[DFT (LDA)] trigonal IrLaSbO6 in P312, #149, biaxially strained by -4.5% in the (0001) plane: density of states within about 0.2 eV of the Fermi level = 0.709 states/eV per atom, spin polarisation near the Fermi level = -52.67 %, largest spin moment on one atom = 0.496 μB